Calculated properties

With DFT (PBE), we obtain for the Al2 As1 Ga2 Sb3(11-20) surface (R3m, rhombohedral) (film thickness 6.5 Å) a surface energy of 0.5 J m⁻².

With DFT (PBEsol), we obtain for the (110) surface of VCoSi (F-43m) (7.7 Å film) (remark: doubtful: it includes the strain energy of another functional's geometry) a surface energy of 2.9 J m⁻².

With r2SCAN+D3(BJ)-ATM, we obtain for the (001) surface of ThGeO4 (I41/a) (8.6 Å film) a surface energy of 1.2 J m⁻².

With DFT (r2SCAN), we obtain for the Mg1 O2 Zn1(100) surface (Cmmm, orthorhombic) (film thickness 11.8 Å) a surface energy of 3.2 J m⁻².